DFT results

When the point defect S_O in IGZO [#10] (Ga and Zn ordered in rows, charge +1, spin 1/2, on the O site with 2 Ga and 2 Zn at a mean 2.03 Å, about Cs symmetry, nucleus: O with 1 Zn at 1.95 Å and 3 In at 2.17 to 2.18 Å, 2.94 Å from the atom with the most spin) is calculated with HSE06 hybrid DFT (remark: this charge is never the stable one), the p-orbital spin population in the atom's PAW sphere is 0.062 electrons.
We ran rev-vdW-DF2 on *Ru(CH2CHCHCH) → *Ru + *CH2CHCHCH on Ru(10-11) (remark: this method missed its lab check; the barrier may be too low, as DFT didn't follow the whole path) and found that its ETS − EIS, with the adsorbed reactant as initial state is 0.71 eV.